When SiO$_{2}$ [P6$_{4}$22] (+4.5% biaxial (0001) strain at constant perpendicular cell length) is calculated with non-SCC DFTB (tight binding), the lowest zone-centre optic mode frequency (negative when imaginary) is 131.2 cm⁻¹.

We ran MACE-MPA-0 (machine-learned potential) on In$_{2}$AlGaSe$_{6}$ [R3] and found that its lowest zone-centre optic mode frequency (negative when imaginary) is 31.58 cm⁻¹.

When cubic antiperovskite Na$_{3}$OCl (+2% (111) biaxial strain) is calculated with PBEsol, the lowest zone-centre optic mode frequency (negative when imaginary) is 58.96 cm⁻¹, the orientationally averaged electronic relative permittivity ε$_{r}$,∞ is 2.937 and the directionally averaged long-wavelength refractive index is 1.714.

When TlGaTe$_{2}$ [I4/mcm] is calculated with LDA, the lowest zone-centre optic mode frequency (negative when imaginary) is 24.13 cm⁻¹.

We ran PET-OMat-S (machine-learned potential) on V$_{8}$N$_{5}$ [Cmmm] and found that its lowest zone-centre optic mode frequency (negative when imaginary) is 137.4 cm⁻¹.

We ran PBEsol on Mg2AgCd [Fm-3m] (at 8 GPa) and found that its lowest zone-centre optic mode frequency (negative when imaginary) is 102.5 cm⁻¹.

We ran PBEsol on In$_{3}$AsSb$_{2}$ [I-4m2] and found that its lowest zone-centre optic mode frequency (negative when imaginary) is 35.16 cm⁻¹.

When InB$_{4}$P$_{5}$ [Cm] is calculated with PET-OMAD-S (machine-learned potential), the lowest zone-centre optic mode frequency (negative when imaginary) is 80.28 cm⁻¹.

We ran PBE on wurtzite AlSb (-0.5% (11-20) biaxial strain) and found that its lowest zone-centre optic mode frequency (negative when imaginary) is 46.04 cm⁻¹.

We ran GFN1-xTB (tight binding) on Al$_{2}$GaAs$_{3}$ [I-4m2] (+2% (110) biaxial strain) and found that its lowest zone-centre optic mode frequency (negative when imaginary) is 58.52 cm⁻¹.

When TiBiRu$_{2}$O$_{6}$ [R3] is calculated with PET-OMat-S (machine-learned potential), the lowest zone-centre optic mode frequency (negative when imaginary) is 93.70 cm⁻¹.

When Ru$_{6}$GeSi [R-3m] is calculated with PET-OMat-S (machine-learned potential), the lowest zone-centre optic mode frequency (negative when imaginary) is 29.04 cm⁻¹.

When MgTe [P6$_{3}$mc] is calculated with PET-MAD-S 1.6 (machine-learned potential), the lowest zone-centre optic mode frequency (negative when imaginary) is 32.14 cm⁻¹.

We ran PET-MAD-S 1.6 (machine-learned potential) on In$_{2}$YAlN$_{4}$ [P3m1] and found that its lowest zone-centre optic mode frequency (negative when imaginary) is 60.25 cm⁻¹.

We ran GFN1-xTB (tight binding) on RuO$_{2}$ [P4$_{2}$/mnm] (+1% [001] uniaxial strain, lateral dimensions fixed) and found that its lowest zone-centre optic mode frequency (negative when imaginary) is 144.1 cm⁻¹.

When rock-salt ZrN (+1.5% (110) biaxial strain) is calculated with SevenNet-l3i5 (machine-learned potential), the lowest zone-centre optic mode frequency (negative when imaginary) is 411.2 cm⁻¹.

We ran GFN1-xTB (tight binding) on a sheet of MoS2 (-1.6% uniaxial strain in its plane, at right angles to a shortest lattice vector) and found that its lowest zone-centre optic mode frequency (negative when imaginary) is 241.7 cm⁻¹.

We ran PBE on Si$_{5}$C$_{4}$Ge [I-4] (-0.5% (001) biaxial strain) and found that its lowest zone-centre optic mode frequency (negative when imaginary) is 219.2 cm⁻¹.

When 1T-HfSe$_{2}$ (+1% (0001) biaxial strain) is calculated with PBE+D3(BJ), the lowest zone-centre optic mode frequency (negative when imaginary) is 99.33 cm⁻¹.

When Ru$_{2}$WVO$_{8}$ [Cmmm] is calculated with SevenNet-l3i5 (machine-learned potential), the lowest zone-centre optic mode frequency (negative when imaginary) is 87.56 cm⁻¹.

When AuInSe$_{2}$ [P3m1] is calculated with SevenNet-l3i5 (machine-learned potential), the lowest zone-centre optic mode frequency (negative when imaginary) is 21.72 cm⁻¹.

We ran PBEsol on C5Si [P3m1] (-1.5% biaxial strain in the (0001) plane) and found that its lowest zone-centre optic mode frequency (negative when imaginary) is 279.1 cm⁻¹, its orientationally averaged electronic relative permittivity ε$_{r}$,∞ is 7.011, its directionally averaged long-wavelength refractive index is 2.648 and its optical anisotropy Δn (n$_{e}$ − n$_{o}$) is 0.005.

When BaSrZr$_{2}$O$_{6}$ [Amm2] is calculated with MACE-MPA-0 (machine-learned potential), the lowest zone-centre optic mode frequency (negative when imaginary) is -38.82 cm⁻¹.

We ran PBE+D2 on wurtzite AlN [P63mc] (+2% uniaxial strain along [0001]) and found that its lowest zone-centre optic mode frequency (negative when imaginary) is 223.9 cm⁻¹.

We ran PET-OMat-S (machine-learned potential) on pyrite IrO$_{2}$ and found that its lowest zone-centre optic mode frequency (negative when imaginary) is 185.0 cm⁻¹.

We ran PET-OMat-S (machine-learned potential) on Al$_{4}$SbPAs$_{2}$ [Pm] (-3% biaxial (001) strain at constant perpendicular cell length) and found that its lowest zone-centre optic mode frequency (negative when imaginary) is 42.56 cm⁻¹.

We ran PBE on Pb$_{2}$SnTiO$_{6}$ [R3m] (+1% (0001) biaxial strain) and found that its lowest zone-centre optic mode frequency (negative when imaginary) is -87.70 cm⁻¹, its orientationally averaged electronic relative permittivity ε$_{r}$,∞ is 6.644, its directionally averaged long-wavelength refractive index is 2.578 and its optical anisotropy Δn (n$_{e}$ − n$_{o}$) is -0.050.

We ran PBE+D3(BJ) on MoSeS [P-3m1] (+2.4% (0001) biaxial strain) and found that its lowest zone-centre optic mode frequency (negative when imaginary) is 29.83 cm⁻¹, its orientationally averaged electronic relative permittivity ε$_{r}$,∞ is 14.02 and its directionally averaged long-wavelength refractive index is 3.744.

We ran PBEsol on Ge$_{5}$Si [Imm2] (+0.75% (001) biaxial strain) and found that its lowest zone-centre optic mode frequency (negative when imaginary) is 76.73 cm⁻¹.

When Ag$_{2}$Se [I4/mmm] (-0.5% (001) biaxial strain) is calculated with PET-OMat-S (machine-learned potential), the lowest zone-centre optic mode frequency (negative when imaginary) is 39.32 cm⁻¹.

We ran MACE-MPA-0 (machine-learned potential) on γ-TiH [P42/mmc] (-2.4% biaxial strain in the (001) plane) and found that its lowest zone-centre optic mode frequency (negative when imaginary) is 180.1 cm⁻¹.

We ran PBEsol on K$_{2}$AuAs [Cmcm] (-1% (001) biaxial strain) and found that its lowest zone-centre optic mode frequency (negative when imaginary) is 44.58 cm⁻¹.